PBE+U run on Fe₃TeO₆ [R3̄] finished: atomic volume = 12.1 Å³/atom
GGA-PBEsol run on Sc₂AlInN₄ [Fmmm] finished: ΔE_f = -1.23 eV per atom
DFT-LDA run on TaReTe4 [P-6m2] finished: electronic density of states near the Fermi level (within about 0.2 eV) = 0.812 states/eV per atom
GGA-PBE run on GeSi₁₁ [P3m1] finished: hole conductivity effective mass (directional harmonic mean) = 0.244 m0
PBE+D4 run on CuAgCl₂ [P4̄m2], under 2 GPa finished: atomic volume = 21.1 Å³/atom
PET-MAD-S 1.6 (machine-learned potential) run on ilmenite CdSnO₃ [R3̄], biaxially strained by +4.5% in the (112̄0) plane finished: E_strain = 32.48 meV atom⁻¹, mean biaxial stress (tension positive) = 8.427 GPa
PW91 run on BaNCTeCl [P21/m], -2.4% biaxial strain in the (100) plane finished: calculated bandgap = 2.56 eV
rigid-ion Morse (force field) run on MgCoO2 [P3m1] finished: shear modulus (VRH average) = 31.42 GPa, isotropic Young's modulus in the Voigt–Reuss–Hill (VRH) scheme = 86.53 GPa, elastic stiffness constant C11 = 170.6 GPa, elastic stiffness constant C12 = 111.3 GPa, elastic stiffness constant C13 = 98.67 GPa, elastic stiffness constant C33 = 124.0 GPa
GGA-PBEsol run on alumotantite (AlTaO₄), uniaxially strained by +1% along [010] finished: largest Ta–ligand distance in the first coordination shell = 2.084 Å, average transverse strain = -0.290 %
DFT-LDA run on In2Cd [I4/mmm], on the lattice of Hg2Cd (remark: doubtful) finished: Fermi-surface average of v_F = 12.76 10⁵ m/s
HSE06@PBE run on LiSbWO₆ [Imma] finished: calculated lowest direct bandgap = 4.795 eV
GGA-PBE run on BiSbSeTe2, sheet, +1% biaxial strain in its plane (remark: without LO-TO splitting) finished: maximum zone-center phonon frequency (no LO-TO splitting) = 169 cm-1